Task: estimate the GGA-PBEsol result for YAu4 (I4/mmm).
Answer: density 14.79 g/cm³, mean distance to the nearest neighbour 2.737 Å, lattice constant a 6.559 Å, lattice constant c 4.578 Å and mean distance from the Y site to its 8 nearest neighbours 3.003 Å

Q: What does GGA-PBEsol give for Na₂CaHfTe₄ (P2/m, #10) (-0.8% (001) biaxial strain)?
A: The volume is 29.3 Å³/atom.